Calculated properties

compound; symmetry; system; method; result
Ti2Au; I4/mmm; -; GGA-PBEsol; "average DOS within approximately ±0.2 eV of the Fermi level 0.497 states/eV per atom; average vF 3.843 10⁵ m/s; GH 54.68 GPa; VRH Young's modulus 146.2 GPa; elastic tensor component C11 225.0 GPa; elastic tensor component C12 79.66 GPa"
Zr2ZnSi; Amm2; (010) surface, 9.5 Å film; vdW-DF3-opt2; average DOS within approximately ±0.2 eV of the Fermi level 0.900 states/eV per atom
EuZn2Sn2; P4/nmm; -; PBEsol+SOC; "average DOS within approximately ±0.2 eV of the Fermi level 0.544 states/eV per atom; maximum atom-resolved spin moment 6.559 Bohr magnetons; maximum absolute m_orb over all atomic sites 0.223 Bohr magnetons"
MoSi2-type Au2Al; -; -; GGA-PBEsol; "average DOS within approximately ±0.2 eV of the Fermi level 0.238 states/eV per atom; average vF 11.50 10⁵ m/s"
RuWO5; Pmma; (110) surface, 4.0 Å film; HSE03+SOC; average DOS within approximately ±0.2 eV of the Fermi level 0.190 states/eV per atom
MgRuAs; P-62m; -; GGA-PBEsol; "average DOS within approximately ±0.2 eV of the Fermi level 0.408 states/eV per atom; GH 58.88 GPa; VRH Young's modulus 155.6 GPa; elastic tensor component C11 248.6 GPa; elastic tensor component C12 101.0 GPa; elastic tensor component C13 114.6 GPa"
Ti4CO(1 1 0); I41md; 7.4 Å film; HSE; average DOS within approximately ±0.2 eV of the Fermi level 0.637 states/eV per atom
Zr2Sn; P4/nmm; -; SCAN+rVV10; average DOS within approximately ±0.2 eV of the Fermi level 0.735 states/eV per atom